Task: estimate the r²SCAN result for a sheet of ordered Hf₀.₅Ti₀.₅GeTe₄.
Answer: formation energy -0.46 eV per atom

Q: What does r²SCAN give for the (112̄0) surface plane of millerite (NiS) (slab thickness = 4.7 Å)?
A: The work function is 5.23 eV.

Q: What does LDA give for the HfWN₂(112̄0) surface (space group P6̄m2, no. 187) (slab thickness = 7.3 Å)?
A: The density of states within about 0.2 eV of the Fermi level is 0.549 states/eV per atom.

Q: What does MACE-MPA-0+D3(BJ) (machine-learned potential) give for a Sb-for-Se substitution (SbSe) (site 1 of 2) in ordered AlTe₀.₂₅Se₀.₅S₀.₂₅ (space group P3m1, no. 156) (1/8 substitution)?
A: The substitution energy is 1.79 eV.

Q: What does PBE+D3(BJ) give for a sheet of YTaSe₆ (space group Pm, no. 6) (number of layers: 2) (remark: doubtful)?
A: The cleavage energy is 0.45 J/m².

Q: What does GGA-PBE give for the AlSb(110) surface (slab thickness = 4.4 Å)?
A: The calculated smallest direct gap is 1.564 eV.
When bulk AlSb (F-43m) is measured, the smallest direct gap is 2.22 eV (300 K).

Q: What does optB88-vdW give for a sheet of tetragonal FeTe (space group P4/nmm) (2 layers)?
A: The density of states within about 0.2 eV of the Fermi level is 0.615 states/eV per atom, the spin polarisation near the Fermi level is 8.61 % and the largest spin moment on one atom is 2.135 μB.

Q: What does AM05 give for TiMoN₂ (space group P6̄, no. 174) (remark: doubtful: it includes the strain energy of another functional's geometry)?
A: The formation energy is -1.21 eV per atom.